Calculated properties

titanium disilicide in Cmcm, Br interstitial migration, at rest Br takes a site of Si and pushes that atom out
functional: r2SCAN meta-GGA
remark: not checked against measurements; the lowest interstitial has a host atom off its site, which may take a high barrier to reach; the small cell strains the saddle, raising its energy; one hop wasn't confirmed by a DFT saddle, so a barrier may be higher; a lower path may have been missed; reaching this path from the most stable site may cost more
diffusion barrier in the (010) plane without zero-point correction: 1.56 eV
ZPE-corrected diffusion barrier in the (010) plane: 1.55 eV